| compound | space group | method | remark | formation energy from the elements [eV per atom] |
|---|---|---|---|---|
| TiMn₂B₄ | Immm | MS-PBEl | doubtful: it includes the strain energy of another functional's geometry | -0.7 |